First-principles data

1. InCr3Tc2Se8 (space group No. 166): PBEsol+U high-frequency dielectric constant 22.79, lowest optical phonon frequency 63 cm⁻¹, highest optical phonon frequency for q → 0 including the nonanalytic term 272 cm⁻¹, highest principal index of refraction 4.91, average Born effective charge of In 4.22 e
2. SrPd2Ga2 (101) (space group No. 129): r²SCAN E_vac − EF 2.87 eV
3. Tc7Ni9 (space group I4/mmm): r²SCAN G-modulus 108 GPa, tensile modulus 283 GPa
4. BaHgIn (031) (space group No. 44): r²SCAN surface energy per unit area 0.63 J m⁻²
5. chalcopyrite LiGaTe2 (space group No. 122), temperature: 300, mass of: Li, mass: 107.9: Boltzmann equation in r2SCAN, with Li's mass set to 107.9 Tr(κph)/3 at T = 300 K from the phonon Boltzmann equation at the r2SCAN level, with one atomic species assigned a different mass 2.74 W/(m·K), maximum directional κL at 300 K from the r2SCAN phonon Boltzmann transport equation with one element's mass modified 3.11 W/(m·K), minimum over directions of the lattice thermal conductivity κl at 300 K from r2SCAN Boltzmann transport with mass substitution on one element 2.56 W/(m·K), κL,max/κL,min at 300 K (r²SCAN, BTE, mass of one element modified) 1.21, mean phonon thermal conductivity of the isotopically pure crystal at 300 K from the Boltzmann transport equation in r2SCAN, with the mass of one element altered 2.80 W/(m·K), mean relative phonon linewidth at 300 K (BTE, r2SCAN, one element's mass changed) 1.75 %
6. Hg2Cd2ZnTe5 (space group No. 119): HSE06 theoretical smallest valence-to-conduction band separation at the same k-point 0.87 eV
7. Sr3Al2O6 (space group No. 167): r²SCAN theoretical smallest valence-to-conduction band separation at the same k-point 4.08 eV; vs experimental value: Sr3Al2O6 (Pa-3): band gap 6.3 eV
8. Ba2Sr3Ge2N6 (space group No. 15), temperature: 300: Boltzmann equation in PET-MAD, on a structure that the potential relaxed and DFT didn't directionally averaged lattice contribution to the thermal conductivity at 300 K (MLFF + BTE) 1.53 W/(m·K), lattice thermal conductivity (LTC) along the highest-LTC direction, MLFF-based BTE, 300 K 1.67 W/(m·K), smallest principal value of the MLIP-based BTE lattice thermal conductivity tensor at 300 K 1.43 W/(m·K), MLIP-based Boltzmann-transport lattice thermal conductivity anisotropy (highest/lowest direction) at 300 K 1.17, mean phonon thermal conductivity κph at 300 K for isotopically pure material (Boltzmann transport, machine-learned force field) 1.54 W/(m·K), mean relative phonon linewidth at 300 K (BTE, machine-learning potential) 2.50 %
9. Mg4Pd3Cu (space group R-3m): r²SCAN magnetization M 0.00 Bohr magnetons per atom
10. Sc2PbS (space group No. 160): Boltzmann equation in r2SCAN coherence fraction κC/(κP + κC) at 300 K from r2SCAN BTE calculations 1.07 %, mean fractional phonon linewidth at T = 300 K from r²SCAN Boltzmann transport calculations 1.21 %
11. SrFeSbO6 (11-22) (space group No. 149): r²SCAN surface energy per unit area 0.99 J m⁻²
12. Lu3CuO6 (space group No. 2): Boltzmann equation in r2SCAN+U coherence fraction κC/κL at 300 K (r2SCAN+U, BTE) 4.21 %, average phonon linewidth-to-frequency ratio at 300 K from the Boltzmann transport equation with r2SCAN+U 2.70 %, r2SCAN+U direction-averaged lattice thermal conductivity κL at 300 K 7.66 W/(m·K)
13. Ni2Se (space group Cmcm): Meep, on r2SCAN wire-grid extinction ratio (ER) at λ = 365 nm 15.8 dB, optical transmission through the wire-grid polarizer (WGP) at 365 nm 60 %
14. Ag2GaBSe4 (space group No. 82): HSE06, of the electrons alone, at long wavelengths Δn 0.054, refractive index n 2.690
15. CuMg2AlSe4 (102) (space group No. 121): r²SCAN surface energy per unit area 0.54 J m⁻²
16. KBiO2 (space group No. 15): a photodiode's simulation (drift-diffusion, with HSE06's gap and AMSET on r2SCAN's bands) bandwidth (BW) as a photodiode 1.17 GHz, bandwidth-efficiency product 1.17 GHz, J_sat 73.3 A/cm², photodiode quantum efficiency (QE) at 193 nm 100 %
17. Au3In2 (space group No. 164): vdW-DF-cx mass density 13.07 g/cc, signed distance to the hull of all other phases (positive above) 40 meV atom⁻¹, D(EF) 0.27 per eV per atom
18. Mg2InSbN4 (space group Pmn21): HSE06 V/N 13.8 A^3/atom
19. GaAlN2 (space group Pna21): G0W0@r2SCAN (with r2SCAN's spin-orbit coupling added) theoretical direct QP gap (G₀W₀+SOC) 4.94 eV, theoretical energy of the minimum direct gap above Eg in G₀W₀ with SO coupling 0.00 eV
20. LiMgAlMo3O12 (space group No. 148): r2SCAN with independent particles and HSE06's gap, at long wavelengths Δn(ω→0) in the IPA 0.006, independent-particle refractive index in the long-wavelength limit 1.85
21. MgZnS2 (010) (space group No. 33): r2SCAN+rVV10 surface energy per unit area 0.67 J m⁻²
22. SrCu2Ga (space group R-3m): r²SCAN magnetization M 0.00 Bohr magnetons per atom
23. Na6GaNb3Si6O24 (space group P1): an optimally tuned hybrid with spin-orbit coupling theoretical E_gap 6.14 eV
24. CaZn10Al2 (space group No. 69): r²SCAN E_f -0.14 eV atom⁻¹